Computed values

[LDA] CTl4Cl6O (R3m): harmonic average of the effective mass of holes over crystal directions = 1.040 m_e
[LAK] TiSnPtS6 (P3m1): harmonic average of the effective mass of holes over crystal directions = 1.471 m_e
[GLLB-SC] BaSrHgP2 (Cmc21): harmonic average of the effective mass of holes over crystal directions = 0.327 m_e
[rSCAN] Pb3ZrTi2O9 (P4/mmm), at 6 GPa: harmonic average of the effective mass of holes over crystal directions = 0.447 m_e
[r2SCAN+D4] SbCl5 (P21/c), at 4 GPa: harmonic average of the effective mass of holes over crystal directions = 2.059 m_e
[LAK] cubic potassium niobate, at 8 GPa (remark: doubtful): harmonic average of the effective mass of holes over crystal directions = 1.533 m_e
[PBEsol+D3] BaCdO2 (P3121) (remark: doubtful): harmonic average of the effective mass of holes over crystal directions = 4.423 m_e
[r2SCAN+SOC] LaTaO4 (lanthanum tantalate) (Pbca), +1.2% biaxial strain in the (001) plane: harmonic average of the effective mass of holes over crystal directions = 0.914 m_e, strain energy = 3.793 meV atom⁻¹, avg. in-plane stress (+ = tension) = 3.514 GPa
[MGGAC] urea (CH4N2O) (P-421m), at 3 GPa: harmonic average of the effective mass of holes over crystal directions = 5.005 m_e
[LDA] C16H12N8Se2 (P-1) (remark: doubtful): harmonic average of the effective mass of holes over crystal directions = 3.642 m_e
[GGA-PBEsol] Cu2NbVO6 (R3), -4.5% uniaxial strain along [0001], other dimensions held (remark: doubtful): harmonic average of the effective mass of holes over crystal directions = 2.342 m_e
[r²SCAN] Ga2O3 (Pbcn) (remark: doubtful): harmonic average of the effective mass of holes over crystal directions = 1.994 m_e
[EV93] SO2 (sulfur dioxide) (Aea2), at 1.5 GPa: harmonic average of the effective mass of holes over crystal directions = 1.956 m_e
[LDA] Lu3O4I (P4/mmm): harmonic average of the effective mass of holes over crystal directions = 1.160 m_e
[r²SCAN] Ba5Sb2OSe (P4/mmm): harmonic average of the effective mass of holes over crystal directions = 0.285 m_e, median ħω of optical transitions = 3.903 eV
[r2SCAN+rVV10+SOC] C5RuSe5 (C2/c), at 2 GPa: harmonic average of the effective mass of holes over crystal directions = 0.954 m_e